Within DFT-HSE06, a chlorine-for-selenium substitution (Cl_Se) in alpha-As2Se3 (occupying 4e with 2 As neighbours at an average 2.41 Å) is found to have a nearest-neighbour distance dNN of Cl (neighbour: As), charge +1 of 2.23 Å, a Cl dopant offset from the lattice site at q = +1 of 0.17 Å, a nearest-neighbour distance dNN of Cl (neighbour: As), charge 0 of 2.23 Å, a Cl dopant offset from the lattice site at q = 0 of 0.34 Å, a nearest-neighbour distance dNN of Cl (neighbour: As), charge -1 of 2.21 Å and a Cl dopant offset from the lattice site at q = -1 of 0.39 Å.